| compound | case | functional | remark | surface segregation energy from a substitutional site in bulk WSi2 to the TiN fracture surface (negative if favorable) [eV] |
|---|---|---|---|---|
| Mo substituting for Si at the coincidence interface of tetragonal WSi2(110) with Ti-terminated TiN(111) | one solute atom per 0.71 nm², matched at 4:9 surface cells, rotated by 0.2°, TiN strained by 1.2% and 0.4% | DFT-r2SCAN | not checked against measurements; an idealized interface, with no sites tried inside the TiN; the conductor would break within itself first | -0.43 |